Simulation summary

CuFeO2 (Pc)
functional: r²SCAN+U
spin-spiral stabilization energy relative to the most stable collinear configuration: 11.6 meV per magnetic atom
turn angle per unit length of the magnetic spiral: 381 ° per nm
spin-spiral wavelength λ: 9 angstrom
deviation from collinearity of the nearest mutually rotated spins in the spin spiral: 76 degrees

CuSnP (P-3m1)
functional: r²SCAN+rVV10
density: 6.37 g/cc
E_compound − E_competing phases: 54 meV/atom
cohesive energy: 3.76 eV atom⁻¹
D(E_F): 0.38 per eV per atom

HfTi2O6 (R-3m)
functional: DFT (r2SCAN)
computed minimum direct energy gap: 2.95 eV

NiAl5O6(OH)6 (Pmc2_1)
functional: r²SCAN+U
density: 3.65 g/cc
E_compound − E_competing phases: 16 meV/atom

LiBa2BiO (P4/mmm)
functional: r²SCAN+rVV10
density: 6.07 g/cc
E_compound − E_competing phases: 137 meV/atom
cohesive energy: 3.97 eV atom⁻¹
D(E_F): 0.01 per eV per atom

ordered In0.125Ga0.875As (F-43m)
functional: DFT (r2SCAN)
formation energy: -0.43 eV atom⁻¹

V2AlAs3 (P6_3mc)
functional: r²SCAN+rVV10
density: 5.25 g/cc
E_compound − E_competing phases: 255 meV/atom
cohesive energy: 4.19 eV atom⁻¹
D(E_F): 0.31 per eV per atom

ZnIn2GeN4 (R3m)
functional: DFT (r2SCAN)
atomic volume: 12.2 A^3/atom

Mg3MnScN4 (P2/m)
functional: DFT (r2SCAN)
density: 3.54 g/cc
E_compound − E_competing phases: 92 meV/atom
cohesive energy: 4.57 eV atom⁻¹

Tl2MgSnTe4 (P4/nbm)
functional: r²SCAN+rVV10
net magnetic moment μ: 0.00 μB/atom

NbF4 (C2/m)
functional: r²SCAN+rVV10
density: 5.08 g/cc
cohesive energy: 5.33 eV atom⁻¹
observed: NbF4 (I4/mmm): density 4.13 g/cm³ (powder, calculated from measured cell, X-ray diffraction)

Sr2Sc2O5 (C2/m)
functional: DD-r²SCANH with spin-orbit coupling
computed E_gap: 6.47 eV

Ag3PdGaO4 (P2/m)
functional: DFT (r2SCAN)
formation energy: -0.81 eV atom⁻¹

Ti21W28C34 (R3)
functional: DFT (r2SCAN)
atomic volume: 11.3 A^3/atom

Y2Mn2Te5 (R-3m)
functional: r²SCAN+rVV10
formation energy: -1.13 eV atom⁻¹

Cu2TaAl (Fm-3m)
functional: DFT (r2SCAN)
density: 10.03 g/cc
E_compound − E_competing phases: 215 meV/atom
cohesive energy: 4.87 eV atom⁻¹
D(E_F): 0.41 per eV per atom